Computed values

r2SCAN+rVV10 gives the (111̄) surface plane of monoclinic Cd2 Se3 Te1 Zn2 in C2, monoclinic (outermost layer CdSe, subsurface ZnSe, from the bulk band edges) an E_vac − E_CBM of 4.46 eV.
DFT-HSE06 predicts that the (100) surface of CuAlSe2 in P42/m (ending in half a plane of Cu over Se, from the bulk band edges) has an E_vac − E_CBM of 3.06 eV.
DFT-HSE06 gives the (101) surface plane of tetragonal calcium tungstate in I4₁/amd, tetragonal (outermost layer Ca, subsurface 2 O, from the bulk band edges) an E_vac − E_CBM of 1.42 eV.
DFT-HSE06 predicts that the (001) surface plane of monoclinic Ba1 Mn1 O7 P2 in P2₁/c, monoclinic (outermost layer O, subsurface Ba, from the bulk band edges) has an E_vac − E_CBM of 0.89 eV.
DFT-HSE06 gives the (011) surface plane of orthorhombic Ga1 Ir1 S1 in Pmn2₁, orthorhombic (outermost layer a half layer of S, subsurface Ga, from the bulk band edges) an E_vac − E_CBM of 4.10 eV.
DFT-r2SCAN gives the (101̄4) surface plane of calcite calcium carbonate in R3̄c, rhombohedral (outermost layer O, subsurface CaCO, from the bulk band edges) an E_vac − E_CBM of 0.75 eV.
DFT-HSE06 gives the (001) surface plane of monoclinic Al1 Nb1 O8 Sr4 in P2₁/c, monoclinic (outermost layer Sr, subsurface O, from the bulk band edges) an E_vac − E_CBM of -0.43 eV.
DFT-r2SCAN gives the (110) surface plane of tetragonal aluminum sulfide in I4₁/amd, tetragonal (outermost layer a half layer of Al, subsurface Al₃S₆, from the bulk band edges) an E_vac − E_CBM of 4.16 eV.
DFT-HSE06 predicts that the (011) surface of CuSeO4·5H2O in P-1 (ending in O (out of OH2) over 2 H (out of OH2) and H, from the bulk band edges) has an E_vac − E_CBM of 3.62 eV.
r2SCAN+rVV10 gives the (112) surface of SrBiSe2F in P4/nmm (ending in SrSe over Bi, from the bulk band edges) an E_vac − E_CBM of 3.91 eV.
DFT-r2SCAN gives the (110) surface plane of monoclinic O7 Sc2 Ti2 in C2/m, monoclinic (outermost layer O, subsurface O and Sc, from the bulk band edges) an E_vac − E_CBM of 3.83 eV.
r2SCAN+rVV10 gives the (112̄0) surface plane of rhombohedral As1 Ga1 In1 P1 in R3m, rhombohedral (outermost layer As1 Ga1 In1 P1, subsurface As1 Ga1 In1 P1, from the bulk band edges) an E_vac − E_CBM of 4.53 eV.
DFT-HSE06 gives the (100) surface plane of cubic titanium pyrophosphate in Pa3̄, cubic (outermost layer O, subsurface P, from the bulk band edges) an E_vac − E_CBM of 6.43 eV.
r2SCAN+rVV10 predicts that the (001) surface plane of CuAu-I ordered InGaAs₂ in P4̄m2, tetragonal (outermost layer a half layer of Ga, subsurface As, from the bulk band edges) has an E_vac − E_CBM of 4.53 eV.
r2SCAN+rVV10 gives the (001) surface plane of triclinic Ga1 In1 S1 Te3 Zn1 in P1, triclinic (outermost layer a half layer of Ga, subsurface Te, from the bulk band edges) an E_vac − E_CBM of 4.34 eV.
DFT-r2SCAN gives the (001) surface plane of orthorhombic S4 Sr1 Tm2 in Pnma, orthorhombic (outermost layer S, subsurface S and Sr, from the bulk band edges) (remark: 4f levels left out) an E_vac − E_CBM of 3.80 eV.
DFT-HSE06 predicts that the (101̄4) surface plane of rhombohedral F6 Mn1 Sn1 in R3̄, rhombohedral (outermost layer F, subsurface F, from the bulk band edges) has an E_vac − E_CBM of 4.81 eV.
DFT-HSE06 gives the (100) surface plane of arsenopyrite-type RuSbS (outermost layer Sb, subsurface Ru, from the bulk band edges) an E_vac − E_CBM of 3.67 eV.
DFT-HSE06 predicts that the (101̄0) surface plane of hexagonal Ba3 C3 Ir1 N3 in P6₃/m, hexagonal (outermost layer N, subsurface Ba, from the bulk band edges) has an E_vac − E_CBM of 1.06 eV.
DFT-HSE06 predicts that the (116) surface of Bi3O2S3 in I4/mmm (ending in Bi2S over Bi, from the bulk band edges) has an E_vac − E_CBM of 3.95 eV.
DFT-HSE06 predicts that the (110) surface plane of monoclinic B4 Ba7 S13 in C2/c, monoclinic (outermost layer a half layer of Ba₂S₂, subsurface S, from the bulk band edges) has an E_vac − E_CBM of 2.77 eV.
DFT-HSE06 gives the (001) surface plane of monoclinic Cu2 Ga2 Se1 Te3 in C2, monoclinic (outermost layer Te, subsurface Ga, from the bulk band edges) an E_vac − E_CBM of 3.94 eV.
DFT-HSE06 predicts that the (130) surface plane of orthorhombic Ba1 Cu1 Se3 Y1 in Cmcm, orthorhombic (outermost layer Cu, subsurface Ba, from the bulk band edges) has an E_vac − E_CBM of 2.73 eV.
r2SCAN+rVV10 predicts that the (110) surface of MgCdSn2P4 in I-4 (ending in MgSnP2 over CdSnP2, from the bulk band edges) has an E_vac − E_CBM of 4.10 eV.